Calculated properties

Task: estimate the r²SCAN, on the structure from r²SCANh, of the electrons alone, at long wavelengths result for Ga2Al2Sb3As in P-4m2.
Answer: r2SCAN refractive index 3.450 and r2SCAN birefringence 0.019

Task: estimate the r²SCAN, on the structure from HSEsol, of the electrons alone, at long wavelengths result for orthorhombic NaCaBr₅ in Pnma.
Answer: r2SCAN refractive index 1.916 and r2SCAN birefringence 0.875

Q: What does r²SCAN, on the structure from r²SCANh, of the electrons alone, at long wavelengths give for monoclinic InGa₄Al₅Sb₈As₂ in P2?
A: The r2SCAN refractive index is 3.456 and the r2SCAN birefringence is 0.031.

Q: What does r²SCAN, on the structure from HSE06+D3, of the electrons alone, at long wavelengths give for tetragonal AgGa₂P₅ in I4̄2m?
A: The r2SCAN refractive index is 3.529 and the r2SCAN birefringence is 0.045.